First-principles data

Formula, Case, Theory, Remark, log10 of the forward rate coefficient in s⁻¹ at 200 °C, log10 of the forward rate coefficient in s⁻¹ at 300 °C, log10 of the forward rate coefficient in s⁻¹ at 400 °C, "Common logarithm of the rate constant of the back reaction in s⁻¹ per site, at 300 °C and unit coverages"
the reaction HCOOH* → COOH* + H* on Rh(111) precovered with 1.3 hfac per nm², "1.57 nm² cell, hfac: hexafluoroacetylacetonate", harmonic transition-state theory on rev-vdW-DF2, this method missed its lab check on clean surfaces' barriers, 8.4, 9.1, 9.6, 3.3